Crystal, Space group, Functional, Volume [A^3/atom]
In4AsSb2P, Pm, PET-OMat-S+D3(BJ) (machine-learned potential), 31.0
monoclinic HfSn2SSe5, Cm, PET-OMat-S+D3(BJ) (machine-learned potential), 25.0